Computed values

crystal; symmetry; functional; result
InSn3Cl7; C2/m; HSE06; "calculated minimum direct energy gap 3.44 eV; calculated band gap in the presence of spin-orbit coupling 3.10 eV; calculated minimum direct band gap with spin-orbit coupling 3.41 eV"
Rb2Na2ZrTe4; C222; r2SCAN+rVV10; "average net Bader charge per Rb atom 0.83 e; average net Bader charge per Na atom 0.81 e; average net Bader charge per Zr atom 1.66 e; average net Bader charge per Te atom -1.24 e"
ZrIrPdCu; Pmmm; r2SCAN; "plasma energy 2.83 eV; rms band velocity at the Fermi level 4.80 ×10⁵ m/s; ρ·λ 36.0 ×10⁻¹⁶ Ω m²; ωp,min 2.78 eV; Drude plasma energy (maximum over directions) 2.85 eV; product of resistivity and electron mean free path along the most favourable axis 31.1 ×10⁻¹⁶ Ω m²"
La4MgMo2O12; P-1; r2SCAN+U; "me* (DOS) 3.8 mₑ; 300 K effective density of conduction-band states NC 1.9e+20 per cm³; ΔE to next CB (same spin) 0.09 eV; mh 29 mₑ; hole DOS effective mass 16 mₑ; effective valence band density of states (300 K) 1.6e+21 per cm³"
SrMn5P3; Cmcm; r2SCAN; "Mn 3d electron count per atom (filled states) 5.8; Mn 3d-band center vs. EF (occupied states) -3.02 eV; P 3p electron count per atom (filled states) 4.2; P 3p-band center vs. EF (occupied states) -4.54 eV"
Ta7Ir6; R-3m; r2SCAN; "mean Ta Bader volume 14.7 Å^3; mean Ir Bader volume 18.3 Å^3"
Li2Rh2GeO6; C2/m; r2SCAN shifted to the HSE06 gap; "RI (λ = 589 nm, ⊥ ab plane) 2.02; index of refraction for b-polarized light (589 nm) 2.31; RI at 589 nm (along a) 2.36"
VCo2Ni; P4/mmm; r2SCAN; E_f -0.10 eV atom⁻¹
Ca2RuGa; R3m; r2SCAN+rVV10; "shortest Ru–Ga distance 2.43 Å; shortest Ca–Ru distance 3.08 Å; shortest Ca–Ga distance 3.09 Å"
Hf4FeZn; P4/mcc; r2SCAN; volume 19.0 Å³/atom
HfPd8Sb2; Immm; r2SCAN; "Sb 5p electron count per atom (filled states) 3.3; Sb 5p-band center vs. EF (occupied states) -4.46 eV"
Mn3Co3Ga2; Pmmm; r2SCAN; local magnetic moment on Ga -0.15 μ_B